Within PET-OMat-S (machine-learned potential), Pb₂Zn₂STe₃ [Pm] is found to have a bulk modulus of 32 GPa.